DFT results

We ran HSE06 hybrid DFT on LaYAl2 (P4/mmm) and found that its density of states within about 0.2 eV of the Fermi level is 0.335 states/eV per atom, its shear modulus (Hill average) is 38.83 GPa, its Young's modulus (Hill average) is 95.43 GPa, its elastic constant C11 is 80.55 GPa, its elastic constant C12 is 47.99 GPa and its elastic constant C13 is 45.01 GPa.

We ran AM05 on Mo3Ru4Al (Cmmm) and found that its density of states within about 0.2 eV of the Fermi level is 0.643 states/eV per atom.

When dinickel germanide (Ni2Ge) (P63/mmc) (-0.5% biaxial strain in the (11-20) plane) is calculated with vdW-DF3-opt1, the density of states within about 0.2 eV of the Fermi level is 0.602 states/eV per atom.

When Cu7Te (Fm-3m) (on the lattice of Pd7Te) is calculated with vdW-DF3-opt1, the density of states within about 0.2 eV of the Fermi level is 0.384 states/eV per atom.

When ZnSi (R-3m) (on the lattice of ZnAl) is calculated with DFT (PBEsol), the density of states within about 0.2 eV of the Fermi level is 0.386 states/eV per atom, the Drude plasma energy (mean over directions) is 11.39 eV, the Drude plasma energy (in the basal plane) is 11.67 eV, the Drude plasma energy (along c) is 10.80 eV, the resistivity times mean free path, ρλ (mean over directions) is 5.533 10⁻¹⁶ Ω m² and the resistivity times mean free path, ρλ (in the basal plane) is 5.299 10⁻¹⁶ Ω m².

We ran optB86b-vdW on Ti2AlN MAX phase (-1% biaxial strain in the (0001) plane) and found that its density of states within about 0.2 eV of the Fermi level is 0.465 states/eV per atom, its energy relative to the unstrained cell is 2.949 meV/atom and its mean in-plane stress, positive in tension is -3.481 GPa.

We ran r2SCAN meta-GGA on Zr3PdZn2 (P4mm) and found that its density of states within about 0.2 eV of the Fermi level is 0.678 states/eV per atom, its Drude plasma energy (mean over directions) is 3.029 eV, its Drude plasma energy (in the basal plane) is 3.377 eV, its Drude plasma energy (along c) is 2.172 eV, its resistivity times mean free path, ρλ (mean over directions) is 18.48 10⁻¹⁶ Ω m² and its resistivity times mean free path, ρλ (in the basal plane) is 14.70 10⁻¹⁶ Ω m².

When hexagonal InFeO3 (at 3 GPa) is calculated with WC (remark: not the ground state), the density of states within about 0.2 eV of the Fermi level is 0.501 states/eV per atom, the spin polarisation near the Fermi level is 42.00 % and the largest spin moment on one atom is 3.801 μB.

We ran DFT-LDA on SrNi3ZnAl (P2/m) and found that its density of states within about 0.2 eV of the Fermi level is 0.571 states/eV per atom.

When Ti5Rh3 (P4/mmm) is calculated with WC, the density of states within about 0.2 eV of the Fermi level is 0.783 states/eV per atom.

When HfNbF6 (Fm-3m) is calculated with DFT (PBEsol) (remark: doubtful: a missing or small moment may come from starting with too little spin, or none), the density of states within about 0.2 eV of the Fermi level is 1.223 states/eV per atom.

We ran WC on BaPtAu4 (Cmmm) (at 4 GPa) and found that its density of states within about 0.2 eV of the Fermi level is 0.285 states/eV per atom.

We ran r2SCAN meta-GGA on Ga3Al2N2As3 (R3m) and found that its density of states within about 0.2 eV of the Fermi level is 0.089 states/eV per atom.

When InGeGaTe3 (I4mm) (+1% biaxial strain in the (100) plane) is calculated with r2SCAN meta-GGA (remark: doubtful: the average over energy may be far from the value at the Fermi level itself, and can even change the other way), the density of states within about 0.2 eV of the Fermi level is 0.336 states/eV per atom.

When Sc3HfSn2C2 (P3m1) is calculated with DFT (PBEsol), the density of states within about 0.2 eV of the Fermi level is 0.340 states/eV per atom, the shear modulus (Hill average) is 76.66 GPa, the Young's modulus (Hill average) is 186.9 GPa, the elastic constant C11 is 226.1 GPa, the elastic constant C12 is 63.77 GPa and the elastic constant C13 is 51.69 GPa.

When SrCu2In2 (I4/mmm) (on the lattice of SrIr2In2) is calculated with BLYP, the density of states within about 0.2 eV of the Fermi level is 0.541 states/eV per atom.